Calculated properties

Crystal  Symmetry  System  Method  Remark  Result
cubic nickel  Fm3̄m  B-steps, running along a close-packed direction with triangular microfacets, on the (111) surface, vicinal model: unreconstructed (775), single-height steps, terrace width = 13.4 Å  DFT (PBEsol)  such dipoles came out smaller than the few measured ones  step dipole moment per repeat unit (positive when it reduces the work function) 0.168 D
the aqueous equilibrium [Bi(C6H4O2)(H2O)3]⁺ ⇌ [Bi(C6H4O2)(OH)(H2O)2] + H⁺  -  ligand, in any protonation state: catecholate  ωB97M-V/SMD//B3LYP-D4 with 12 explicit outer waters plus a DLPNO-CCSD(T) correction found without them  the same calculation in ωB97M-V/SMD missed its lab check; the method's mean absolute error on like measurements is 1.9 log units  pK_a at 25 °C 3.3
α-cristobalite SiO2(101) with 4.9 single silanols per nm²  -  band of the Mo-N stretch of N bonded to two C and Mo (one mode per cell) at the reacting site after the step O-H* + Mo(NtBu)2(NMe2)2 → O-Mo(NtBu)2(NMe2)* + HNMe2, 1.6 nm² cell  DFT (PBEsol)  the product may have lower forms  bond length averaged over the stretching bonds 1.935 Å
Ga-site vacancy close to the HfO₂/GaN(0001) interface  -  4.2-Å depth in GaN relative to interface 2, (0001̄) (N-polar) GaN face adjoining HfO₂, bonded to 4 N atoms  hybrid DFT (HSE06)  one site in one model; this method missed its lab check  effective correlation energy U for defect charge q = -1 0.28 eV; effective correlation energy U for defect charge q = -2 0.43 eV
4H-carborundum  -  scandium on the silicon site next to titanium on the silicon site (ScSi–TiSi), 4H polytype, charge 0, spin 1/2, on the quasi-cubic site of Si and the quasi-cubic site of Si, about C1 symmetry, nucleus: Si with 4 C at 1.86 to 1.88 Å, 1.86 Å from the atom with the most spin, mean of 2 alike  PBEsol on HSE06 geometries  the isotropic part lacks core polarization  ²⁹Si isotropic hyperfine coupling constant 14.5 MHz; ²⁹Si anisotropic hyperfine parameter b (with A∥ = a + 2b) 0.31 MHz
aqueous cleavage of the In-O bond of In(OH)2(H2O)-OZn(OH)(H2O)2 (a cluster model of an oxide of In, Ga, Zn or Sn, such as IGZO or ITO) by H2O2 (keeping its O-O bond)  -  extra explicit waters: 3, etchant: 1 M, path: new group binds to the metal first  ωB97M-V/C-PCM//B3LYP-D4  this method missed its lab check; the change with temperature is unreliable; the metal has fewer neighbors than in many solids, so may react far more easily than its film; the metal may hold too few waters; ωB97M-V's barriers on metals are below measured ones; forms with a further bridge, which can be much lower, were left out  log10 k (Eyring, per bond, k in s⁻¹, 80 °C, 1 M etchant) 8.7
alpha-gallium mononitride  -  silver on the gallium site (AgGa), charge 0, spin 1, about Cs symmetry, nucleus: Ga with 4 N at 1.94 to 1.95 Å, 1.94 Å from the atom with the most spin, mean of 2 alike, the lower in axial coupling's size of 2 such  hybrid DFT (HSE06)  the isotropic part lacks core polarization  principal value of A(⁶⁹Ga) closest to zero -30.5 MHz; ⁶⁹Ga principal hyperfine coupling constant (second largest in magnitude) -30.8 MHz; largest-magnitude principal value of the ⁶⁹Ga hyperfine tensor -31.9 MHz
the reactant complex of the gas-phase oxidative addition Ru(PhEt) + SiHCl3 → RuH(SiCl3)(PhEt)  -  triplet; PhEt: ethylbenzene  ωB97X-V  -  Hirshfeld partial charge summed over the first reactant's atoms 0.02 e; Nα − Nβ on the first reactant fragment 2.00
a-InGaZnO (In:Ga:Zn = 3:2:1)  -  O atom (bonded to 2 In and 1 Ga; 3.00 Å from the defect) at an O vacancy (charge +2; the missing O was bonded to 4 In; nearest metals In at 2.3 Å, In at 2.5 Å, In at 2.6 Å, In at 2.9 Å and In at 3.2 Å)  LAK on r2SCAN geometries  such values missed their lab check; a learned potential made the glass  ¹⁷O quadrupole coupling C_Q (eQV_zz/h) 4.00 MHz
β-trisilicon tetranitride  P6₃/m  rhodium interstitial (Rhᵢ), charge 0, spin 1/2, about C1 symmetry, nucleus: N with 3 Si at 1.74 to 1.76 Å and 1 Rh at 2.43 Å, 2.43 Å from the atom with the most spin  r2SCAN on HSE06 geometries  -  quadrupolar coupling constant CQ for nitrogen-14 -1.55 MHz; net spin within the atom's Voronoi cell 0.015 electrons
Ir(CH₂CCH₂)(CO)₃(a) → Ir(CO)₃(a) + CH₂CCH₂(a) on Ir(111) precovered with 6.2 × 10¹⁴ CH₃C/cm²  -  in-plane cell area 1.61 nm²  optB88-vdW//rev-vdW-DF2  the same calculation in rev-vdW-DF2 missed its lab check on clean surfaces' barriers  activation barrier for the back reaction starting from separately adsorbed products 0.94 eV
monoclinic diarsenic triselenide  C2/m  rhenium on the arsenic site (ReAs), at Wyckoff position 4i with 6 Se neighbours, mean distance 2.68 Å, chemical potentials of 0 eV (Re) and 0 eV (As) relative to their elemental phases  r2SCAN+rVV10 with HSE06 band edges  not checked against measurements  formation energy at the VBM for charge state +2 -0.44 eV; formation energy at the VBM for charge state +1 -0.23 eV; formation energy at the VBM for charge state 0 0.61 eV; formation energy at the VBM for charge state -1 1.38 eV; formation energy with the Fermi level at midgap 0.30 eV